DFT results

r2SCAN predicts that cubic ScMoFe4 (No. 216) has a bare Drude plasma energy of 3.10 eV, an energy of the lowest plasmon mode of 9.69 eV, a −ε′/ε″ (633 nm) of 0.18, a solar absorptivity of the opaque material of 39 %, a visible light transmittance of a 10 nm film of 16 % and an absorptive part ε2 of the interband dielectric function averaged from 800 to 2500 nm of 36.
r2SCAN gives tetragonal NbMnGa2 (No. 123) a bare Drude plasma energy of 3.70 eV, a minimum Drude plasma frequency over polarization directions of 3.44 eV, an energy of the lowest plasmon mode of 16.14 eV, a −ε′/ε″ (633 nm) of 0.06, a solar absorptivity of the opaque material of 44 % and a visible light transmittance of a 10 nm film of 26 %.